DFT results

1. MeOH adsorbed on hydroxylated monoclinic HfO2(-111), with 2.3 terminal OH and 2.3 bridging OH per nm², coverage 0.76 per nm², intact: r2SCAN+rVV10 shortest bond from adsorbate O to surface Hf 2.28 Å, shortest hydrogen bond (O-H···O, from the adsorbate's H to the acceptor) 1.61 Å, largest change in O-H bond length on adsorption 0.047 Å, largest change in C-O bond length on adsorption 0.014 Å, largest change in C-H bond length on adsorption -0.007 Å